According to PBEsol, the (010) orthorhombic IrF$_{4}$ surface in Fdd2 (11.9 Å thin film) has an E$_{vac}$ − E$_{CBM}$ of 7.26 eV.
At the HSE06 level, the (001) monoclinic AgAs$_{2}$ surface in P2$_{1}$/c (15.4 Å thin film) shows an E$_{vac}$ − E$_{CBM}$ of 4.59 eV.